Computed values

r2SCAN gives the S_Co substitution at the CSL Σ5 (310)[001] symmetric tilt boundary in CaF2-structured CoSi2 (substituting for Co on the boundary plane, one solute atom per 0.89 nm²) (remark: not checked against measurements; a lower, rearranged form isn't counted) a segregation energy from substitutional solution in the CoSi2 bulk (negative when the solute is bound) of -0.38 eV.